Mg-Mo co-doped Pbcn HfO₂ (3.12 cat.% Mg, 3.12 cat.% Mo), zero pressure, one Hf₃₀MgMoO₆₄ SQS / r2SCAN+rVV10 (remark: not checked against measurements) / min(a_pc, b_pc, c_pc) 4.890 Å / pseudocubic lattice parameter b_pc, with a_pc ≤ b_pc ≤ c_pc 5.194 Å / pseudocubic long-axis length 5.708 Å
reaction CH₃CH₂I* → C₂H₅* + I* on Ru(0001) precovered with 1.3 hfac per nm², 1.59 nm² cell, hfac: hexafluoroacetylacetonate / RPBE//rev-vdW-DF2 (remark: not checked against measurements) / ΔE_r (each adsorbed species calculated separately) -1.10 eV
amorphous SiO₂ on an amorphous InGaZnO₄ substrate, W on Ga's site with added H (charge +3; spin moment 1 μB; 6.8 Å into the amorphous InGaZnO4 from the interface; nearest its centre are O at 1.1 Å, H at 1.5 Å and W at 1.5 Å) in a stack / PBEsol on HSE06 geometries (remark: atoms' shifts narrowly missed their lab check; one small model of the interface; includes a wider rearrangement of the stack; an unsure alignment) / change in initial-state Ga 2p binding energy caused by the defect at one atom 2.7 Å from its centre 0.79 eV / change in initial-state In 3d binding energy caused by the defect at one atom 2.8 Å from its centre 0.91 eV / change in initial-state O 1s binding energy caused by the defect at one atom 3.0 Å from its centre 0.49 eV / change in initial-state O 1s binding energy caused by the defect at one atom 3.2 Å from its centre 1.16 eV / change in initial-state O 1s binding energy caused by the defect at one atom 3.3 Å from its centre 1.47 eV / change in initial-state Zn 2p binding energy caused by the defect at one atom 3.3 Å from its centre 0.37 eV
layer of F adatoms on Al-terminated RuAl(100), 9.8 F/nm² / r2SCAN+rVV10 on rescaled rev-vdW-DF2 geometries (remark: the same calculation in rev-vdW-DF2 missed its lab check on pure metals) / average adsorption energy per F atom relative to HF(g) − ½ H₂(g), negative if exothermic -1.82 eV
Mg diffusion along the Σ19 (331)[1-10] symmetric tilt grain boundary in fcc Al / r2SCAN (remark: this method missed its lab check; may depend on the cell's width) / change in diffusion activation energy from bulk to boundary (direction of lowest activation energy) -0.36 eV / E_a,gb(min) − E_a,bulk + ΔE_seg -0.63 eV
alpha-aluminum(III) oxide, La_Al–Ca_Al pair, charge 0, spin 1/2, about C1 symmetry, nucleus: O with 4 Al at 1.85 to 1.99 Å, 2.58 Å from the atom with the most spin / DD-PBE0 on HSE06 geometries / ¹⁷O A_iso -2.82 MHz / ¹⁷O dipolar hyperfine coupling T (A∥ = a_iso + 2T) -3.44 MHz / e²qQ/h for ¹⁷O 2.47 MHz / local spin population from Voronoi analysis 0.017 electrons
amorphous indium gallium oxide with an atomic In:Ga ratio of 2:1, O atom (neighbours Ga at 2.07 Å (which has 6 O), In at 2.11 Å (6 O), In at 2.14 Å (6 O), In at 2.42 Å (7 O); 3.67 Å from the defect) at an O vacancy (charge +2; the missing O was bonded to 2 In and 2 Ga; nearest metals In at 1.8 Å, Ga at 2.1 Å, In at 2.2 Å, Ga at 2.6 Å and Ga at 3.4 Å) / HSE06 ΔSCF on r2SCAN geometries (remark: not checked against measurements; a learned potential made the glass; includes a lasting rearrangement of the glass; without the cell's charged background, about 0.2 eV higher per unit of positive charge) / O 1s core-level shift (CLS) from the mean O binding energy in the pristine film -1.03 eV
vitreous InGaZnO₄, reaction In-O + H2 → In-H + H-O of one molecule with one In-O bond, transition state, typical 2.26 Å bond, attacked In [6 O], leaving O [2 Zn, 2 In, 90°, 99° and 132° to the bond] / r2SCAN+rVV10 (remark: a learned potential made the glass; reducing the cations instead may be far more favourable) / net atomic charge on the attacked In (Bader) 1.90 e / atoms-in-molecules (AIM) net charge of the leaving oxygen -1.24 e / Bader effective charge of the attacking H atom from the molecule -0.30 e / Bader effective charge of the H atom that undergoes transfer 0.29 e